We ran GGA-PBEsol on Hf2Zr2WC5 in R3m and found that its density of states within about 0.4 eV of the Fermi level is 0.229 states/eV per atom.
When MgInBr3 in Pnma is calculated with DSH, the calculated widest gap near the Fermi level is 3.359 eV and the calculated gap between filled and empty levels is 3.359 eV.
As measured, undoped CrSi2 (P6222) has a band gap of 0.3 eV (approximate). When Si-site Ir (Ir_Si) in hexagonal CrSi₂ (1/18 substitution) is calculated with HSE, the calculated widest gap near the Fermi level is 0.404 eV and the calculated gap between filled and empty levels is 0.000 eV.
When monoclinic Ba₂ThCu₂Se₅ (barium thorium copper selenide) in C2/m is calculated with r²SCAN, the lattice constant a is 14.18 Å, the lattice constant b is 4.281 Å and the lattice constant c is 9.806 Å.
When Ca3N2 (γ) is measured, the density is 2.63 g/cm³ (X-ray). We ran HSE on monoclinic Ca₃N₂ (calcium nitride) in C2/m and found that its lattice constant a is 14.94 Å, its lattice constant b is 3.772 Å, its lattice constant c is 9.298 Å, its density is 2.867 g/cm³, its mean distance to the nearest neighbour is 2.380 Å and its β of the conventional cell is 100.5 °.
We ran HISS on a neutral Pt monovacancy (V_Pt) (site 1 of 3) in monoclinic intermetallic Pt₃In in C2/m (supercell of 32 atoms) and found that its density of states within about 0.4 eV of the Fermi level is 0.377 states/eV per atom.
When Cu-site Zr (Zr_Cu) in rhombohedral perovskite LaCuO₃ (1/8 substitution) is calculated with HSE (remark: doubtful: a missing or small moment may come from starting with too little spin, or none), the density of states within about 0.4 eV of the Fermi level is 0.097 states/eV per atom.
When In4Te3S in Pm is calculated with GGA-PBEsol, the shear modulus (Hill average) is 18.29 GPa, the Young's modulus (Hill average) is 47.06 GPa, the highest zone-centre vibration of the computed cell is 244.8 cm⁻¹, the Poisson's ratio (Hill average) is 0.286, the longitudinal speed of sound in a polycrystal is 3.071 km/s and the transverse speed of sound in a polycrystal is 1.680 km/s.